Calculations on the band of the bend of OH bonded to Hf and Si (one mode per cell) at the reacting site after the step O-HfBr3* + H2O → O-HfBr2(OH)* + HBr (earlier: HfBr4 binds at O-H and loses Br as HBr) on low-cristobalite SiO2(101) (single-silanol coverage: 4.9 nm⁻²) (cell covering 1.6 square nanometres) with r2SCAN+rVV10 (remark: the product may have lower forms) yield a share of the named motion in the band of 79 %.
Calculations on the band of the skeletal bend at CH bonded to two C and Ru (mixed with the antisymmetric Ru-C stretch of CH bonded to two C and Ru; one mode per cell) at the reacting site after the step N-H* + Ru(EtCp)(dmpd) → N-Ru(EtCp)* + Hdmpd (dmpd = 2,4-dimethylpentadienyl) on β-Si3N4(0001) with 6.0 NH2/nm² and 6.0 NH/nm² (cell covering 1.5 square nanometres) with r2SCAN+rVV10 (remark: the product may have lower forms) yield a share of the named motion in the band of 54 %.
Calculations on the band of the bend of CH bonded to two C and Pt (mixed with the rock of CH3 bonded to Pt; the 5th highest in wavenumber of 5 such; 3 modes per cell) at the reacting site after the step Pt(MeCp)Me3 → C9H15Pt* + H* (Pt(MeCp)Me3 dissociates at a C-H bond of the ring's methyl) on Ru(0001) with a (2×2) O adlayer at quarter-monolayer coverage in hcp hollows (cell covering 1.0 square nanometres) with r2SCAN+rVV10 (remark: the product may have lower forms) yield a share of the named motion in the band of 69 %.